Computed values

crystal, space group, case, theory, remark, result
TaSiAs, "P4/nmm, No. 129", dilute P impurity, r2SCAN, it replaces As; with a chemical potential of -0.48 eV for the replaced atom, solution energy E_sol (elemental solute reference) -0.73 eV
GeSi2O6, "C2/c, No. 15", "O self-interstitial, optimal growth conditions for forming the defect", r2SCAN with HSE06 band edges, -, E_form at the VBM (q = +2) 2.45 eV; E_form at the VBM (q = +1) 1.77 eV; E_form at the VBM (q = 0) 3.02 eV; E_form at the VBM (q = -1) 6.77 eV; E_form at the VBM (q = -2) 11.07 eV
Bi3In5S12, "C2/m, No. 12", "Sn-for-In substitution, 4i site, fractional coordinates 0.4, 0, 0.01, growth regime where this defect forms most readily", r2SCAN with HSE06 band edges, -, E_form at the VBM (q = +1) -1.16 eV; E_form at the VBM (q = -1) 2.04 eV
Ca3Ga2N4, "C2/c, No. 15", "Li-for-Ca substitution, on the 4e position, fractional coordinates 0, 0.1, 0.25", DD-RSH-CAM, further charges may be stable, (+/-) transition level above the valence band 0.22 eV; (+/-) transition level below the conduction band 3.32 eV
K2Te3, Pnma, "F on Te's site, site 4c at 0.24 0.25 0.79, in the growth that favours it most", r2SCAN+rVV10 with HSE06 band edges, -, E_form at the VBM (q = +1) 1.17 eV; E_form at the VBM (q = 0) 1.46 eV; E_form at the VBM (q = -1) 2.03 eV; E_form at the VBM (q = -2) 3.42 eV; E_form at the VBM (q = -3) 4.84 eV
2H-VS2, -, -, r2SCAN+rVV10, -, calculated energy band gap 0.12 eV
NaCl-type HgTe(110) slab, -, half a plane of HgTe termination above HgTe, r2SCAN+rVV10, -, perpendicular relaxation of the outermost mercury atoms away from the slab's central plane -0.38 Å; perpendicular relaxation of the outermost tellurium atoms away from the slab's central plane -0.07 Å
Cu2InBS4, "I-4, No. 82", "neutral missing Cu atom, Cu-rich chemical potential, lattice site 2c, frac. coords. [0, 0.5, 0.25]", r2SCAN, -, E_f 0.53 eV
BaMg4Ge3(001) slab, "P4/mmm, No. 123", half a plane of Ba termination above Ge, r2SCAN, -, perpendicular relaxation of the outermost barium atoms away from the slab's central plane -0.02 Å
ordered Mg0.8Cd0.2S, "I-4m2, No. 119", "Al-for-Mg substitution, on the 4e position, fractional coordinates 0, 0, 0.4", HSE06, -, (+/0) donor level above the valence band 3.65 eV; (+/0) donor level below the conduction band 0.09 eV
Cu3MgFe2O8(01-12) slab, "R-3m, No. 166", "Cu2O4 termination above Fe and, on the other side, Fe termination above CuMgO4", r2SCAN, -, avg. surface energy γs 1.26 J m⁻²; tensile surface stress averaged over both faces and all in-plane directions 3.2 N/m
Ru7IrO16, Immm, "(001) surface, ending in Ru2O4 over Ru2O4 and RuIrO4 and, on the other side, ending in Ru2O4 over RuIrO4", r2SCAN, -, avg. surface energy γs 2.09 J m⁻²; tensile surface stress averaged over both faces and all in-plane directions -0.4 N/m